Formula; Case; Theory; Remark; Result
Al₂O₃(0001) (α phase, clean surface); "Cl atom (in Cl3Si; bonded to Si; one of 2 alike) of reacted SiCl4 (split into Cl3Si (on Al and O) and Cl (on Al)), surface coverage 0.73 nm⁻²"; HSE06 ΔSCF on r2SCAN+rVV10 geometries; "its lab check passed, but had no case like this; other products may be lower"; Cl 2p3/2 binding energy (referenced to the vacuum level of the adsorbate-free surface, calibrated to one measured line) 205.09 eV
O-precovered Ru(0001) (0.25 ML, hcp sites, 2×2); "Cl atom (bonded to 3 Ru of the surface; one of 2 alike) of reacted SiCl4 (split into Cl2Si (on O and Ru) and 2 × Cl (on Ru)), surface coverage 0.99 nm⁻²"; PBEsol ΔSCF on r2SCAN+rVV10 geometries; "its lab check passed, but had no case like this; other products may be lower"; binding energy Eb of the chlorine 2p3/2 level with respect to the Fermi energy after calibration to one experimental line 198.59 eV
bare Mo(110); Cl atom (bonded to 3 Mo of the surface) of reacted HCl (split into Cl (on Mo) and H (on Mo)), coverage 0.89 per nm²; RPBE ΔSCF on r2SCAN+rVV10 geometries; other products may be lower; binding energy Eb of the chlorine 2p3/2 level with respect to the Fermi energy after calibration to one experimental line 199.41 eV
dried a-SiO₂ slab with a free OH coverage of 1.4 nm⁻² and strained Si exposed at the surface; Cl atom (bonded to Al, and to Si of the surface) of intact adsorbed AlMe2Cl, surface coverage 0.69 nm⁻²; HSE06 ΔSCF on r2SCAN+rVV10 geometries; "its lab check passed, but had no case like this; one small patch, and a learned potential made the glass; the surface is metastable, as it has a lower form; at best metastable, as a reacted form is lower"; Cl 2p3/2 binding energy (referenced to the vacuum level of the adsorbate-free surface, calibrated to one measured line) 206.46 eV
Si(100)-(2×1):H,OH with one of each on every dimer and all OH along the same edge of the row; "Cl atom (in ClMoO2; bonded to Mo) of the adsorbed product of the step O-H* + MoO2Cl2 → O-MoO2Cl* + HCl, surface coverage 0.85 nm⁻²"; HSE06 ΔSCF on r2SCAN+rVV10 geometries; "its lab check passed, but had no case like this; the product may have lower forms; less sure, as electrons probably drifted into a level that the hole pulls down"; Cl 2p3/2 binding energy (referenced to the vacuum level of the adsorbate-free surface, calibrated to one measured line) 204.14 eV
clean NiSi(010) (Pnma setting, b the shortest axis); "Cl atom (in Cl4Si2; bonded to Si, and to Ni of the surface) of reacted Si2Cl6 (split into Cl4Si2 (on Ni and Si) and 2 × Cl (on Si)), surface coverage 0.89 nm⁻²"; r2SCAN ΔSCF on r2SCAN+rVV10 geometries; "its lab check passed, but had no case like this; the thin slab distorts; the surface is metastable, as it has a lower form; other products may be lower"; binding energy Eb of the chlorine 2p3/2 level with respect to the Fermi energy after calibration to one experimental line 199.04 eV
bare Ir(111); "Cl atom (in Cl2Ti; bonded to Ti, and to Ir of the surface) of the adsorbed product of the step TiCl3* → TiCl2* + Cl* (earlier: TiCl4 dissociates at its bond to Cl), coverage 0.98 per nm²"; r2SCAN ΔSCF on r2SCAN+rVV10 geometries; "its lab check passed, but had no case like this; the product may have lower forms"; binding energy Eb of the chlorine 2p3/2 level with respect to the Fermi energy after calibration to one experimental line 198.54 eV
bare Rh(111); "Cl atom (bonded to Si, and to Rh of the surface; one of 4 alike) of intact adsorbed Si2Cl6, coverage 1.01 per nm²"; r2SCAN ΔSCF on r2SCAN+rVV10 geometries; "its lab check passed, but had no case like this; at best metastable, as a reacted form is lower"; binding energy Eb of the chlorine 2p3/2 level with respect to the Fermi energy after calibration to one experimental line 200.15 eV
OH-terminated amorphous InGaZnO₄ (6.9 OH nm⁻²); "Cl atom (bonded to Si; accepting 2 H bonds from O; one of 2 alike) of intact adsorbed Si2Cl6, surface coverage 0.86 nm⁻²"; HSE06 ΔSCF on r2SCAN+rVV10 geometries; "its lab check passed, but had no case like this; one small patch, and a learned potential made the glass; the surface is metastable, as it has a lower form; at best metastable, as a reacted form is lower; a bond of the surface opens"; Cl 2p3/2 binding energy (referenced to the vacuum level of the adsorbate-free surface, calibrated to one measured line) 203.41 eV
clean TiN(100); "Cl atom (bonded to Si, and to Ti of the surface; Cl-Si 2.47 Å, Cl-surface Ti 2.43 Å; one of 3 alike) of intact adsorbed Si2Cl6, surface coverage 0.86 nm⁻²"; r2SCAN ΔSCF on r2SCAN+rVV10 geometries; "its lab check passed, but had no case like this; partly dissociated, with a bond stretched by over 18%"; binding energy Eb of the chlorine 2p3/2 level with respect to the Fermi energy after calibration to one experimental line 198.48 eV
clean AlN(101̄0); "Cl atom (in AlCl2; bonded to Al, and to Al of the surface) of reacted AlCl3 (split into AlCl2 (on Al and N) and Cl (on Al)), surface coverage 1.08 nm⁻²"; r2SCAN ΔSCF on r2SCAN+rVV10 geometries; "its lab check passed, but had no case like this; other products may be lower"; Cl 2p3/2 binding energy (referenced to the vacuum level of the adsorbate-free surface, calibrated to one measured line) 205.17 eV
NH₂/NH-terminated β-Si₃N₄(0001) with 6.0 NH₂ nm⁻² and 6.0 NH nm⁻²; "Cl atom (in BClH2N; bonded to B) of the adsorbed product of the step N-BCl2* + NH3 → N-BCl(NH2)* + HCl (earlier: BCl3 binds at N-H and loses Cl as HCl), surface coverage 0.67 nm⁻²"; PBEsol ΔSCF on r2SCAN+rVV10 geometries; "its lab check passed, but had no case like this; the product may have lower forms"; Cl 2p3/2 binding energy (referenced to the vacuum level of the adsorbate-free surface, calibrated to one measured line) 203.62 eV
OH-terminated amorphous HfO₂ (6.7 OH nm⁻²); "Cl atom (in ClOS; bonded to S; accepting an H bond from O) of reacted SOCl2 (split into ClO2S (with O from the slab, on Hf) and Cl (on Hf)), surface coverage 0.84 nm⁻²"; HSE06 ΔSCF on r2SCAN+rVV10 geometries; "its lab check passed, but had no case like this; one small patch, and a learned potential made the glass; other products may be lower"; Cl 2p3/2 binding energy (referenced to the vacuum level of the adsorbate-free surface, calibrated to one measured line) 202.88 eV
bare Co(0001) surface; "Cl atom (bonded to Hf, and to Co of the surface; one of 2 alike) of intact adsorbed HfCl4, surface coverage 1.19 nm⁻²"; r2SCAN ΔSCF on r2SCAN+rVV10 geometries; its lab check passed, but had no case like this; binding energy Eb of the chlorine 2p3/2 level with respect to the Fermi energy after calibration to one experimental line 198.56 eV
bare CoSi2(111), ending in a Si-Co-Si trilayer; "Cl atom (in Cl2Si; bonded to Si; one of 2 alike) of reacted SiHCl3 (split into Cl2Si (on Co and Si), H (on Si) and Cl (on Co and Si)), coverage 0.91 per nm²"; RPBE ΔSCF on r2SCAN+rVV10 geometries; "its lab check passed, but had no case like this; other products may be lower"; binding energy Eb of the chlorine 2p3/2 level with respect to the Fermi energy after calibration to one experimental line 199.15 eV
bare W(110) surface; "Cl atom (bonded to 3 W of the surface; one of 2 alike) of reacted AlCl3 (split into AlCl (on W) and 2 × Cl (on W)), surface coverage 0.88 nm⁻²"; r2SCAN ΔSCF on r2SCAN+rVV10 geometries; "its lab check passed, but had no case like this; other products may be lower"; binding energy Eb of the chlorine 2p3/2 level with respect to the Fermi energy after calibration to one experimental line 199.61 eV